Crystal  Space group  Case  Theory  Result
TiTaMo₂Si₈  C222  -  AM05  mean density of states in a window of roughly ±0.4 eV centred on E_F 0.376 states/eV per atom
trinickel silicide  R3̄m  Au at the Ni position (AuNi), 16.7% Au-doped, under +1.2% (111) epitaxial strain  DFT (r2SCAN)  mean density of states in a window of roughly ±0.4 eV centred on E_F 0.455 states/eV per atom
Sr₄Li₄AlSn₃  P3m1  -  DFT (PBEsol)  mean density of states in a window of roughly ±0.4 eV centred on E_F 0.308 states/eV per atom; ΔH_mix relative to SrLiSn (P63/mmc) and SrLiAl (P63/mmc) -6.803 meV per atom
D019 ZrNi₃  -  neutral antisite Zr on the Ni sublattice (ZrNi), 24-atom simulation cell  DFT (r2SCAN)  mean density of states in a window of roughly ±0.4 eV centred on E_F 0.504 states/eV per atom
rock-salt scandium nitride  -  neutral vacant N site (VN), 32-atom simulation cell  DFT (PBEsol)  mean density of states in a window of roughly ±0.4 eV centred on E_F 0.148 states/eV per atom
SnSi₄C₃Ge₂  P3m1  -  DFT-LDA  mean density of states in a window of roughly ±0.4 eV centred on E_F 0.137 states/eV per atom
Cu₂H  C2/m  neutral B interstitial (Bᵢ), 36-atom simulation cell  DFT (r2SCAN)  mean density of states in a window of roughly ±0.4 eV centred on E_F 0.163 states/eV per atom
ordered W₀.₅Mo₀.₅Ge₀.₅Si₁.₅  P4mm  -  WC  mean density of states in a window of roughly ±0.4 eV centred on E_F 0.155 states/eV per atom